{"compound": "cubic HfAgF₆", "space_group": "Fm-3m, No. 225", "method": "r²SCAN", "formation energy [eV/atom]": -3.0}
{"compound": "monoclinic C₅H₅Br₅", "space_group": "P2₁/c, No. 14", "system": "under 2 GPa pressure", "method": "r2SCAN+D3(BJ)", "longest distance from C to its first shell of neighbours [Å]": 1.090, "change in volume [%]": -10.88}
{"compound": "orthorhombic MgCd₄Zn₂Te₇", "space_group": "Imm2, No. 44", "method": "r²SCAN", "calculated band gap [eV]": 1.4}
{"compound": "tetragonal ordered CoS₀.₅Se₀.₅", "space_group": "I-42d, No. 122", "method": "AM05", "volume [Å³/atom]": 16}
{"compound": "orthorhombic Pd₂FeCo", "space_group": "Imm2, No. 44", "system": "constrained to the Mn₂FeCo lattice", "method": "LDA", "density of states within about 0.2 eV of the Fermi level [states/eV per atom]": 1.222, "mean Fermi velocity [10⁵ m/s]": 2.245, "spin polarisation near the Fermi level [%]": -25.76, "largest spin moment on one atom [μB]": 2.215, "magnetocrystalline anisotropy (positive for an easy axis) [meV/atom]": -0.125, "magnetocrystalline anisotropy per volume (positive for an easy axis) [MJ/m³]": -1.943}
{"compound": "orthorhombic Mn₆Pd₅Ni", "space_group": "Immm, No. 71", "method": "PET-OMat-S (machine-learned potential)", "remark": "not the ground state", "bulk modulus [GPa]": 117}
{"compound": "tetragonal SrAu₂Al₂", "space_group": "P4/nmm, No. 129", "method": "r²SCAN", "calculated band gap [eV]": 0.0}
{"compound": "monoclinic Y₄Pt₄Ga", "space_group": "C2/m, No. 12", "method": "r²SCAN", "calculated band gap [eV]": 0.0}